| Formula | Symmetry | Case | Theory | Mean distance from N to 4 Zn neighbours (for the defect's N, 64-site cell, one k-point) [Å] |
|---|---|---|---|---|
| zinc-blende ZnSe | F-43m | Cl on Se's site next to N on Se's site, charge 0, Cs symmetry | RPBE at r2SCAN's lattice | 1.970 |